Si0.5Ge0.5(100), with OH on each dimer's Si and H on its Ge, on alternate sides of the row, band of the rock of CH3 bonded to N (the 2nd highest in wavenumber of 3 such; 3 modes per cell) at the reacting site after the step O-H* + Hf(NMe2)4 → O-Hf(NMe2)3* + HNMe2, cell area 1.2 nm² / rev-vdW-DF2 (remark: one random arrangement of the alloy; the product may have lower forms) / harmonic vibrational frequency (intensity-weighted average): 1113 cm⁻¹
monoclinic Ga2O3, pair made of a Be dopant on a Ga site and interstitial H, charge 0, on the Ga site with 4 O at 1.84 to 1.87 Å, atom: O with 1 H at 0.97 Å, 1 Be at 1.94 Å and 2 Ga at 2.08 Å, 1.0 Å from the defect / PBEsol ΔSCF on r2SCAN geometries (remark: such values missed their lab check) / O 1s core-level shift relative to the same site in the perfect crystal: 1.50 eV / O 1s XPS chemical shift vs. the mean of all oxygen sites in the defect-free crystal: 1.28 eV
amorphous-phase ZrSiO4, one Ne atom, at one cell's bottleneck, in a ring of 5 Zr and 5 O atoms, centred 1.6 Å from the nearest atom of the undisturbed glass, closest contact Ne to O 2.31 Å / r2SCAN on r2SCAN+rVV10 geometries (remark: not checked against measurements; a learned potential made the glass; bonds of the glass change) / permeation activation energy EP (maximum along the most favorable pathway through the glass, measured from the free gas): 0.90 eV / activation energy for diffusion, from the most stable site to the top of the easiest path through the glass: 0.94 eV
CdSe (F-43m), in tension along [100], other stresses relaxed / DFT (r2SCAN) / d(Cd–Se) of the most stretched bond at tensile strain ε = 0%: 2.654 Å / d(Cd–Se) of the most stretched bond at tensile strain ε = 1%: 2.656 Å / d(Cd–Se) of the most stretched bond at tensile strain ε = 2.5%: 2.658 Å / d(Cd–Se) of the most stretched bond at tensile strain ε = 5%: 2.664 Å / d(Cd–Se) of the most stretched bond at tensile strain ε = 7.5%: 2.670 Å / d(Cd–Se) of the most stretched bond at tensile strain ε = 10%: 2.678 Å
protonolysis reaction Ti(CH3O)2F2(g) + CH3OH(g) → Ti(CH3O)3F(g) + HF(g) / r2SCAN-D4//ωB97X-D3(BJ) (remark: the same calculation in ωB97M-V missed its lab check on transition metals' reaction enthalpies) / ΔHr(T = 298 K): 39.6 kJ mol⁻¹
reaction Ru(Me-amd)2(CO)2* → Ru(Me-amd)2(CO)* + CO* on Ru(0001) precovered with 1.9 Me-amd per nm², 1.59 nm² cell, Me-amd: N,N'-dimethylacetamidinate / harmonic transition-state theory on RPBE//rev-vdW-DF2 (remark: no saddle, as the path falls straight to the products; may be too fast, as any rise to the separated fragments isn't counted; the reactant is unbound in this method, so this means little) / log10 of the rate constant of the forward reaction in s⁻¹ at 200 °C: 9.6 / log10 of the rate constant of the forward reaction in s⁻¹ at 300 °C: 10.2 / log10 of the rate constant of the forward reaction in s⁻¹ at 400 °C: 10.6
a-In–Ga–Zn–O with cation ratio In:Ga:Zn = 1:1:4, O atom (bonded to 1 In, 1 Ga and 1 Zn; 2.72 Å from the defect) at an O vacancy with one H 3.0 Å away (charge -1; as H on metal; the missing O was bonded to 1 In and 2 Zn; the metals nearest to the vacant site are In at 1.5 Å, Zn at 1.7 Å, Zn at 2.6 Å, Ga at 3.1 Å and Zn at 3.1 Å) / DFT (r2SCAN) (remark: not checked against measurements; a learned potential made the glass; metals trap two of the electrons, and in HSE06 such forms are almost never as stable as charge +1; without the cell's charged background, about 0.2 eV higher per unit of positive charge; with the core hole its sign may differ) / initial-state O 1s core-level binding energy shift relative to the O average in the defect-free film: -0.34 eV / initial-state ΔBE(O 1s) vs. the same atom without the defect: -0.18 eV
zinc-blende GaP (F-43m), Te on P's site, in its lowest form at each charge / DFT (r2SCAN) (remark: not checked against measurements) / relaxation volume at charge +1, Fermi level at the top of the valence band: 16.6 Å3 / relaxation volume at charge +1, Fermi level at the bottom of the conduction band: 13.6 Å3 / biaxial strain coefficient of the formation energy ((001) plane, tensile strain positive) in charge state +1, Fermi energy at the valence-band maximum: -105 meV/% / linear coefficient of E_f(ε) for uniaxial stress in the [110] direction, ε > 0 in tension, charge state +1, εF at the VBM: -51 meV/%